Simulation summary

HSE06 run on defect chalcopyrite ZnGa2S4 (I-4) finished: κ_lat (a axis, 300 K, HSE06 BTE) = 13.77 W/mK, phononic thermal conductivity κph parallel to the crystallographic b axis at 300 K from the BTE at the HSE06 level = 13.77 W/mK, c-axis κl at T = 300 K obtained by solving the BTE at the HSE06 level = 18.91 W/mK, phonon MFP at 50% of cumulative κL at 300 K from the HSE06 Boltzmann transport equation = 178.3 nm, isotopically pure mean κL at 300 K (HSE06, BTE) = 16.00 W/mK, 4-phonon scattering normalised by total scattering for heat-transporting modes at 300 K (phonon Boltzmann equation, HSE06 hybrid DFT) = 8.0 %
HSE06 run on Cs2PtC2 (P-3m1) finished: κ_lat (a axis, 300 K, HSE06 BTE) = 1.02 W/mK, phononic thermal conductivity κph parallel to the crystallographic b axis at 300 K from the BTE at the HSE06 level = 1.02 W/mK, c-axis κl at T = 300 K obtained by solving the BTE at the HSE06 level = 15.59 W/mK, phonon MFP at 50% of cumulative κL at 300 K from the HSE06 Boltzmann transport equation = 21.6 nm, isotopically pure mean κL at 300 K (HSE06, BTE) = 5.91 W/mK, 4-phonon scattering normalised by total scattering for heat-transporting modes at 300 K (phonon Boltzmann equation, HSE06 hybrid DFT) = 21.1 %
HSE06 run on stannite-type Cu2ZnSiTe4 finished: κ_lat (a axis, 300 K, HSE06 BTE) = 7.76 W/mK, phononic thermal conductivity κph parallel to the crystallographic b axis at 300 K from the BTE at the HSE06 level = 7.76 W/mK, c-axis κl at T = 300 K obtained by solving the BTE at the HSE06 level = 6.09 W/mK, phonon MFP at 50% of cumulative κL at 300 K from the HSE06 Boltzmann transport equation = 131.7 nm, isotopically pure mean κL at 300 K (HSE06, BTE) = 7.38 W/mK, 4-phonon scattering normalised by total scattering for heat-transporting modes at 300 K (phonon Boltzmann equation, HSE06 hybrid DFT) = 15.0 %
HSE06 run on BaYCuSe3 (Cmcm, orthorhombic) finished: κ_lat (a axis, 300 K, HSE06 BTE) = 2.67 W/mK, phononic thermal conductivity κph parallel to the crystallographic b axis at 300 K from the BTE at the HSE06 level = 1.17 W/mK, c-axis κl at T = 300 K obtained by solving the BTE at the HSE06 level = 1.39 W/mK, phonon MFP at 50% of cumulative κL at 300 K from the HSE06 Boltzmann transport equation = 13.7 nm, isotopically pure mean κL at 300 K (HSE06, BTE) = 1.76 W/mK, 4-phonon scattering normalised by total scattering for heat-transporting modes at 300 K (phonon Boltzmann equation, HSE06 hybrid DFT) = 11.5 %